First-principles data

- wurtzite MgSe, -2.25% uniaxial strain parallel to [1-100]: HSE06@PBE calculated minimum vertical band gap 3.591 eV [measured: unstrained MgSe (zinc blende, F-43m): band gap = 4.05 eV (300 K)]
- Mg3ZnSTe3 [R3m]: DFT-HSE06 calculated minimum vertical band gap 2.468 eV, hole effective mass (harmonic mean over directions) 0.449 m₀, shear modulus (VRH average) 16.91 GPa, Hill Young's modulus EH 44.94 GPa, stiffness matrix element C11 71.65 GPa, stiffness matrix element C12 34.91 GPa
- ScAl2CNO [R-3m]: vdW-DF-cx (remark: doubtful: the gap is so narrow that the bands may be crossed or inverted) calculated minimum vertical band gap 0.647 eV
- HfTiS2Se2 [P-3m1], +1% (0001) biaxial strain, out-of-plane dimension fixed: MN15-L (remark: doubtful: the gap is so narrow that the bands may be crossed or inverted) calculated minimum vertical band gap 0.104 eV
- TlSe-type InGaTe2, +3% uniaxial strain parallel to [100]: DFT-HSE06 calculated minimum vertical band gap 0.321 eV
- C10H6Tl2F4N4 [C2/m], at 1 gigapascals: DD-r²SCANH calculated minimum vertical band gap 3.999 eV
- LiIrS2 [P-3m1]: DFT (LDA) calculated minimum vertical band gap 1.206 eV
- Ba2LaAcO4Br2 [Amm2]: DFT-r2SCAN calculated minimum vertical band gap 3.676 eV
- MnAlB [C2/m]: v2-sregTM (remark: doubtful: the gap is so narrow that the bands may be crossed or inverted) calculated minimum vertical band gap 0.612 eV
- PbZn3SSe3 [Pmm2], uniaxial strain ∥ [010]: +1.5%, transverse dimensions constant: DFT-HSE06 calculated minimum vertical band gap 2.324 eV, hole effective mass (harmonic mean over directions) 0.673 m₀
- YSc2AlN4 [C2/m]: SCAN calculated minimum vertical band gap 1.651 eV
- Ba2BiSbO6 [R-3], +0.5% biaxial strain in the (0001) plane: DFT-PBEsol calculated minimum vertical band gap 2.668 eV
- Sr3Ga2O6 [I4/mmm]: DFT-HSE06 calculated minimum vertical band gap 3.523 eV
- Li2SrPH [Cmcm]: DFT-HSE06 calculated minimum vertical band gap 2.479 eV
- β-Al2TiO5 [Cmcm]: DD-r²SCANH calculated minimum vertical band gap 5.956 eV
- MgSbTe2I [C2/m]: GW (G0W0 from r²SCAN) calculated minimum vertical band gap 2.091 eV